Compound  Space group  System  Functional  Remark  Result
WF6(ads) → WF5(ads) + F(ads) on Si-terminated tetragonal WSi2(112)  -  -  optB88-vdW//rev-vdW-DF2  the same calculation in rev-vdW-DF2 missed its lab check; the saddle is mainly another motion than the bond's breaking  activation barrier from the adsorbed reactant 0.11 eV; energy of the transition state relative to the gas-phase reactant -1.02 eV
t-ZrO2  -  substitutional Cr on the Zr site  G0W0 from r2SCAN + r2SCAN relaxation energies  less sure for a partly filled d or f shell; a charge may not be stable; the host's gap may be too narrow; not converged with the cell's size; not checked against measurements  transition level above valence band (+2/+1) 1.73 eV
amorphous oxide with a metal composition of In:Ga:Zn = 2:2:1  -  O atom (bonded to 1 In, 2 Ga and 1 Zn at 1.87 to 2.30 Å), undefected host, quenched structure no. 3  HSE06 on r2SCAN geometries  such values missed their lab check; a learned potential made the glass  quadrupole coupling C_Q of ¹⁷O -2.73 MHz
amorphous Ga-Zn mixed oxide with a molar Ga-to-Zn ratio of 1:5  -  Ga atom (neighbours O at 1.78, 1.81 and 1.89 Å; H at 1.66 Å; nearest metal Zn at 2.82 Å; 1.66 Å from the defect) at an O vacancy holding two H (charge 0; as two H on metals; the missing O was bonded to 2 Ga and 1 Zn; nearest metals Ga at 1.7 Å, Zn at 1.9 Å, Ga at 2.9 Å, Zn at 3.4 Å and Zn at 3.6 Å)  HSE06 ΔSCF on r2SCAN geometries  not checked against measurements; a learned potential made the glass; includes a lasting rearrangement of the glass  core-level Ga 2p binding-energy shift (relative to its element's mean in the defect-free film) -0.10 eV
fluorinated rutile SnO2(110) surface (4.7 terminal and 4.7 bridging F per nm²) after adsorption of 1.6 HF per nm²  -  surface area of 1.29 nm² per cell  r2SCAN+rVV10  sensitive to the slab's thickness  number of broken back bonds in the cell 0.0
sinoite (Si2N2O)  -  complex formed by a vacancy on the Si sublattice and the H interstitial, net charge -3 e  r2SCAN  such values missed their lab check  initial-state O 1s binding-energy shift from the perfect crystal (one atom 1.3 Å from the defect's centre) -2.64 eV; initial-state N 1s binding-energy shift from the perfect crystal (one atom 1.8 Å from the defect's centre) -4.10 eV; initial-state N 1s binding-energy shift from the perfect crystal (one atom 2.1 Å from the defect's centre) -4.36 eV; initial-state N 1s binding-energy shift from the perfect crystal (one atom 2.2 Å from the defect's centre) -4.33 eV; initial-state N 1s binding-energy shift from the perfect crystal (one atom 3.3 Å from the defect's centre) -2.26 eV; initial-state O 1s binding-energy shift from the perfect crystal (one atom 3.3 Å from the defect's centre) -2.00 eV
Al  Fm-3m  jump of one solute Co atom into a neighboring Al vacancy, 2.83 Å jump with fractional vector 0, 0.5, 0.5  RPBE + a wind-force scattering model  the same calculation in r2SCAN missed its lab check; the functionals differ widely  electron-wind coefficient K, the wind's effective charge times the resistivity (negative if pushed along the electron flow) (current along the jump) -712 μΩ cm
amorphous In-Zn oxide (In:Zn = 1:2)  -  Zn atom (bonded to 4 O; 2.91 Å from the defect) at an O vacancy holding two H (charge +2; as one H on metal and a hydroxyl; the missing O was bonded to 2 In and 2 Zn; nearest metals Zn at 2.0 Å, In at 2.1 Å, In at 2.6 Å, Zn at 3.0 Å and Zn at 3.0 Å)  r2SCAN  such values missed their lab check; a learned potential made the glass  quadrupole coupling C_Q of ⁶⁷Zn 25.9 MHz; field-gradient asymmetry η 0.74